Computed values

* BiAuMg (#216): r²SCAN+rVV10 density of states at the Fermi level with spin-orbit coupling 0.14 per eV per atom